Simulation summary

Q: What does rev-vdW-DF2 give for the reaction Cu(acac)* + O* → Cu* + CH3C(O)2CHC(CH3)O* on Cu(111) (acac: acetylacetonate) (remark: the saddle is only one stage's, and another may be higher; DFT didn't follow the whole path)?
A: The breaking Cu-O bond distance at the TS is 2.64 Å, the d(C–O) at the transition state for the incipient bond is 1.43 Å, the magnitude of the imaginary frequency at the transition state in the rigid-slab approximation is 45 cm^-1, the q$_{ads}$(TS), net Bader charge is -1.45 e and the zero-point vibrational energy correction to the forward reaction barrier is -0.02 eV.

Task: estimate the rev-vdW-DF2 result for the reaction Cu(hfac)(vtms)* → Cu(vtms)* + hfac* on Al-terminated θ-CuAl2(001) precovered with 5.5 CH3 per nm² (1.83 nm² cell, hfac: hexafluoroacetylacetonate, vtms: vinyltrimethylsilane, SiC5H12) (remark: the surface itself rearranges; the layer rearranges into a higher form than its reference, and a lower one may exist).
Answer: breaking Cu-O bond distance at the TS 3.08 Å, magnitude of the imaginary frequency at the transition state in the rigid-slab approximation 25 cm^-1, q$_{ads}$(TS), net Bader charge -2.67 e and zero-point vibrational energy correction to the forward reaction barrier -0.03 eV